AlGaP2 in P-4m2 by DFT-LDA -> ρ 3.320 g/cm³, nearest-neighbor distance averaged over all atoms 2.343 angstrom, cell parameter a 3.830 angstrom, length of lattice vector c 5.411 angstrom, mean bond length between the P site and its 4 nearest neighbours 2.344 angstrom
NaNbO2 in P-3m1 by DFT (PBE) -> ρ 5.185 g/cm³, nearest-neighbor distance averaged over all atoms 2.184 angstrom, cell parameter a 2.994 angstrom, length of lattice vector c 24.41 angstrom
alpha-anhydrous magnesium chloride by rev-vdW-DF2 -> ρ 2.379 g/cm³, nearest-neighbor distance averaged over all atoms 2.506 angstrom, cell parameter a 3.631 angstrom, length of lattice vector c 17.46 angstrom, mean bond length between the Mg site and its 6 nearest neighbours 2.506 angstrom; vs experiment: density = 2320 kg/m³ (hexagonal, 298 K), a = 3.632, c = 17.795 Å
HfSiC2 in P3m1, ordered, space group P3m1, 38% unlike pairs by DFT (PBEsol) -> ρ 7.383 g/cm³, nearest-neighbor distance averaged over all atoms 1.968 angstrom, cell parameter a 3.300 angstrom, length of lattice vector c 22.00 angstrom
MgC2 in C2/c by DFT (PBEsol) -> ρ 2.244 g/cm³, nearest-neighbor distance averaged over all atoms 1.598 angstrom, cell parameter a 5.900 angstrom, lattice parameter b 3.686 angstrom, length of lattice vector c 7.088 angstrom, interaxial angle β in the conventional cell 111.9 degrees; vs experiment: MgC2 (tetragonal, P42/mnm): density = 2.1 g/cm³
ZrNbBSi in R3m by DFT (PBE) -> ρ 5.898 g/cm³, nearest-neighbor distance averaged over all atoms 2.420 angstrom, cell parameter a 3.405 angstrom, length of lattice vector c 18.77 angstrom, mean bond length between the B site and its 6 nearest neighbours 2.371 angstrom
Hf2TiVSe8 in Pm by DFT (PBE) -> ρ 5.867 g/cm³, nearest-neighbor distance averaged over all atoms 2.480 angstrom, cell parameter a 5.286 angstrom, lattice parameter b 5.178 angstrom, length of lattice vector c 11.25 angstrom, interaxial angle β in the conventional cell 90.04 degrees
Ag2Bi2S3Te3 in Cm by DFT (PBE) -> ρ 5.973 g/cm³, nearest-neighbor distance averaged over all atoms 2.628 angstrom, cell parameter a 10.30 angstrom, lattice parameter b 8.325 angstrom, length of lattice vector c 8.108 angstrom, interaxial angle β in the conventional cell 117.1 degrees